Calculated properties

one-shot HSE06 on r2SCAN+rVV10 orbitals and geometries predicts that an isolated slab with 6 metal-atom layers built from bulk ferroelectric Pca21 Hf₀.₅Zr₀.₅O₂ in the (010) orientation (polar axis c, Hf and Zr in alternate planes, 2×1 cell, bare, doped with 2 Gd for Hf and 1 O vacancy per 53 Å² cell, dopants in the second cation layer) (remark: not checked against measurements; includes a move of the O vacancy to the surface) has a solution energy (taking up bixbyite Gd2O3 and giving off monoclinic HfO2) of -0.115 eV per Gd.
LDA on r2SCAN+rVV10 geometries gives a freestanding (111)-oriented monoclinic ZrO₂ (P21/c) thin film with a thickness of 6 cation layers (2 Zr of the second cation layer replaced by Gd, with 1 O vacancy, per 49 Å² cell, no adsorbates) (remark: not checked against measurements) a solution energy (taking up bixbyite Gd2O3 and giving off monoclinic ZrO2) of 0.060 eV per Gd and a change on doping in the vacuum-level step (face near the dopants minus far face) of -0.66 eV.